Computed values

compound	space group	case	theory	remark	result
monoclinic NaHBrI	#6	-	r²SCAN	-	lowest q = 0 optical phonon frequency ν_opt (minus sign if imaginary) 31.62 cm⁻¹; average high-frequency dielectric constant 2.900; n_avg (long-wavelength limit, mean over directions) 1.703
rhombohedral Ga₃AlP₂Sb₂	#160	uniaxially strained by -2.4% along [112̄0]	PET-OMAD-S (machine-learned potential)	-	lowest q = 0 optical phonon frequency ν_opt (minus sign if imaginary) 36.97 cm⁻¹
hexagonal KSrCO₃F	#187	-2% equibiaxial strain in (0001)	GGA-PBEsol	-	lowest q = 0 optical phonon frequency ν_opt (minus sign if imaginary) 75.82 cm⁻¹
tetragonal Ti₄CoAg	#123	-	EAM (force field)	doubtful: it relaxed to a cell whose proportions differ from the given one's by over 8%	lowest q = 0 optical phonon frequency ν_opt (minus sign if imaginary) 77.36 cm⁻¹
hexagonal BaPt₃Cu₂	#191	-	HSEsol	-	lowest q = 0 optical phonon frequency ν_opt (minus sign if imaginary) 69.08 cm⁻¹
tetragonal SrPdCuGe₂	#119	under an applied pressure of 4 GPa	r²SCAN	-	lowest q = 0 optical phonon frequency ν_opt (minus sign if imaginary) 51.62 cm⁻¹
orthorhombic ordered Hg₀.₅Zn₀.₅S	#33	-1% equibiaxial strain in (001)	PET-MAD-S 1.6 (machine-learned potential)	-	lowest q = 0 optical phonon frequency ν_opt (minus sign if imaginary) 26.95 cm⁻¹
hexagonal YPd₂Al	#194	under an applied pressure of 9 GPa	GGA-PBEsol	-	lowest q = 0 optical phonon frequency ν_opt (minus sign if imaginary) 84.66 cm⁻¹
tetragonal WPtHg	#129	with the lattice vectors of WPtAg	MACE-MPA-0 (machine-learned potential)	-	lowest q = 0 optical phonon frequency ν_opt (minus sign if imaginary) 24.76 cm⁻¹
orthorhombic BeCdSeTe	#25	-	optPBE-vdW	-	lowest q = 0 optical phonon frequency ν_opt (minus sign if imaginary) 63.29 cm⁻¹
MgZn4SeTe4	Imm2	-	r²SCAN+D3(BJ)	-	lowest q = 0 optical phonon frequency ν_opt (minus sign if imaginary) 38.35 cm⁻¹; average high-frequency dielectric constant 6.935; n_avg (long-wavelength limit, mean over directions) 2.634
hexagonal BaGeSb	#187	-	GGA-PBEsol	-	lowest q = 0 optical phonon frequency ν_opt (minus sign if imaginary) 67.10 cm⁻¹